compound	space group	case	method	result
AuRhO2	P63/mmc	-	PET-MAD-S 1.6 (machine-learned potential)	Voigt–Reuss–Hill shear modulus 57.55 GPa; modulus of elasticity (Hill average) 156.5 GPa; second-order elastic constant C11 252.9 GPa; second-order elastic constant C12 115.2 GPa; second-order elastic constant C13 148.7 GPa; second-order elastic constant C33 397.6 GPa
SrMg2P2	P-3m1	-	PBEsol	atomic volume 22.7 Å³ per atom
Ti₃CuN₂	No. 194	-	SG4	formation energy -1.26 eV atom⁻¹
TiPt₂S₃Se₃	No. 156	-4.5% (0001) biaxial strain	rVV10	D(E) averaged from about 0.2 eV below to about 0.2 eV above EF 0.125 states/eV per atom; energy relative to the unstrained structure 40.72 meV atom⁻¹; ⟨σ∥⟩ (tension positive) -6.984 GPa